First-principles data

* slab model of the cubic ZrO₂ (110) surface (Fm-3m, free-standing, 5 cation layers), no adsorbates, symmetry imposed: r2SCAN+rVV10 (remark: not checked against measurements; keeps its phase only while its symmetry is held) mean cation Bader charge in cation layer 1 (counted from the surface, mean of both faces) 2.62 e, mean cation Bader charge in cation layer 2 (counted from the surface, mean of both faces) 2.70 e, mean cation Bader charge in cation layer 3 (counted from the surface, mean of both faces) 2.71 e
* Pca2_1 HfO₂ (001) slab in vacuum (4 cation layers), polar direction c, O → 2 F exchanges at a density of 2 per 26 Å² per surface, face signs follow the as-cut polarization: r2SCAN+rVV10 (remark: not checked against measurements; the film left that phase as it relaxed, and what it became depends on the search) mean cation Bader charge in cation layer 1 (counted from the polarization's positive face) 2.75 e, mean cation Bader charge in cation layer 2 (counted from the polarization's positive face) 2.65 e, mean cation Bader charge in cation layer 3 (counted from the polarization's positive face) 2.65 e, mean cation Bader charge in cation layer 4 (counted from the polarization's positive face) 2.75 e